| formula | space group | case | functional | remark | result |
|---|---|---|---|---|---|
| P-site-doped GaP (F-43m) with 3.9×10²⁰ Te atoms per cm³ (1.56% of that sublattice) | - | non-SOC calculation, ordered array of neutral impurities, host at its undoped r2SCAN lattice constants | r2SCAN meta-GGA | not checked against measurements | scattering potential of the dopant for conduction electrons (product of cell volume and r.m.s. matrix element, wave vector change 1.15 Å⁻¹, 0.03 eV from the band edge) 120 eV Å³ |
| transition state of the gas-phase protolysis TaCp(CO)4 + HCOOH → Ta(HCOO)(CO)4 + CpH | - | on the singlet potential energy surface | ωB97X-D3(BJ) | - | d(H–C) of the forming bond 1.36 Å; Mayer's bond order for the nascent hydrogen-carbon bond 0.47 |
| all-amorphous SiO₂-on-InGaZnO₄ stack | - | O atom (bonded to 1 H at 0.96 Å and 2 In at 2.10 to 2.19 Å; bonded to the added H; 4.0 Å into the amorphous InGaZnO4 from the interface) at an O vacancy with added 2 H (charge +4; 6.0 Å into the amorphous InGaZnO4 from the interface) in a stack | HSE06 ΔSCF | atoms' shifts narrowly missed their lab check; one small model of the interface; includes a wider rearrangement of the stack; an unsure alignment; the passivant doesn't stay bonded at the defect | core-level shift (CLS) of O 1s from its mean binding energy inside the pristine (defect-free) amorphous InGaZnO₄ 2.11 eV |
| interstitial Ir atom in porous organosilicate glass (SiCOH) with two methyls per three Si atoms | - | charge state +1, E_F at midgap, averaged over the lowest-energy site of each cell | PBEsol on r²SCAN geometries | not checked against measurements; the glass is a bond-switching model | solution energy relative to bulk Ir 4.42 eV; solution energy relative to a free Ir atom -3.96 eV |
| rutile GeO₂ | - | gold incorporated on the germanium sublattice, charge -1, spin 1, about D2h symmetry, nucleus: Au with 6 O at 2.07 to 2.08 Å, part of the defect and with the most spin | r²SCAN on HSE06 geometries | transition-metal guests' couplings missed their lab check; the orbital term is left out, and may be large | A_iso(¹⁹⁷Au) -122 MHz; dipolar part T of the ¹⁹⁷Au hyperfine coupling (A∥ = a_iso + 2T) -2.02 MHz |
| clean GaN(101̄0) surface | - | ordered monolayer of the amine C12H27N (R-NH2 → RNH2*, R = dodecyl), 2.43 molecules/nm², 2 per cell | optB88-vdW on rev-vdW-DF2 geometries | not checked against measurements; protons moved, so the layer isn't quite the equation's product | average reaction energy per adsorbate (uncoated surface and gas as reference, negative = favourable) -3.21 eV |
| otherwise clean Si(001)-(2×1) with all first-layer atoms being Ge | - | reaction SiH2Cl* → SiH2* + Cl* (decomposition of an adsorbed fragment; the group's Cl moves to a surface Ge atom that is three or more bonds from its site, and its Si atom bonds to a surface Ge atom that is two bonds from its site) at the two atoms of one dimer (Ge-SiH2Cl and Ge-Cl), cell cross-section 2.36 nm² parallel to the surface | RPBE//r²SCAN+rVV10 | r2SCAN+rVV10 missed its lab check on barriers; the reference surface relaxed to a lower form | E_a 0.93 eV |
| zinc-blende GaAs | F4̄3m | oxygen–magnesium complex (O_As–Mg_Ga), charge 0, Cs symmetry, local vibrational mode: the 3rd highest of 4, shared by the defect's Mg and O | r2SCAN meta-GGA | - | mode kinetic energy fraction on the defect Mg 0.41; mode kinetic energy fraction on the defect O 0.26; higher of the kinetic energy distribution (KED) fractions for the 2 gallium atoms 1.97 Å from the defect's oxygen 0.11; fraction of the mode's kinetic energy on a Ga atom 1.97 Å from the defect's O atom (smaller fraction of 2 such atoms) 0.11; mode kinetic energy fraction on As at 2.60 Å from the defect's Mg 0.02; vibration angle of the defect's Mg atom from a ⟨111⟩ direction 2 ° |